Simulation summary

1. In5PAs2Sb2 (C2/m), +6.75% shear strain between [001] and [010]: PET-MAD-S 1.6 (machine-learned potential) (remark: without LO-TO splitting) highest phonon wavenumber at q = 0 (without LO–TO splitting) 218 cm^-1